Calculated properties

diffusive transport of zirconium along the Σ5[001](310) symmetric tilt GB in molybdenum (bcc) was studied in RPBE (remark: the same calculation in r2SCAN missed its lab check; may depend on the cell's width), where its migration activation energy E_m of interstitial(cy) Zr parallel to [001] equals 0.90 eV and its migration activation energy E_m of interstitial(cy) Zr parallel to [1-30] equals 2.61 eV.